Compound & Case & Functional & Remark & Result \\
\hline
gas-phase activation of HCl by Ir(acac)(CO) to give the oxidative-addition product IrH(acac)Cl(CO) & acac: acetylacetonate & ωB97M-V//ωB97X-D3(BJ) & this method missed its lab check on transition metals' reaction enthalpies & 298 K reaction enthalpy -202.8 kJ mol⁻¹; reaction Gibbs energy ΔrG at 100 °C and 1 bar -149.5 kJ mol⁻¹; reaction Gibbs energy ΔrG at 200 °C and 1 bar -134.9 kJ mol⁻¹; reaction Gibbs energy ΔrG at 300 °C and 1 bar -120.4 kJ mol⁻¹; reaction Gibbs energy ΔrG at 400 °C and 1 bar -106.0 kJ mol⁻¹ \\
bulk self-diffusion of rhodium & - & RPBE & the same calculation in r2SCAN missed its lab check & Evf of Rh 1.70 eV; Rh self-interstitial atom formation energy 5.99 eV \\